Simulation summary

Y2Zr2O7 in Ama2, #40
functional: DFT (r2SCAN)
electronic contribution to the dielectric constant from r2SCAN: 4.37

LiAgBeSiTe4 in I-4, #82
functional: DD-RSH-CAM with spin-orbit coupling
computed DD-RSH-CAM minimum direct gap minus fundamental gap: 0.32 eV